First-principles data

Compound  System  Theory  Remark  Bader charge of the reacting Cu atom at the transition state [e]  Bader charge of the reacting Cl atom at the transition state [e]  Bader charge of the reacting Zn atom at the transition state [e]  Bader charge of the reacting C atom at the transition state [e]
CuCl(110)  ligand transfer Cl* + Zn(C2H5)2 → C2H5* + ZnCl(C2H5), which hands C2H5 to a top Cu atom (originally bonded to 3 Cl), 1.60 nm² cell  r2SCAN+rVV10  the saddle may be that of another motion; the whole slab distorted, so it may not be the real surface  0.39  -0.61  0.94  -0.23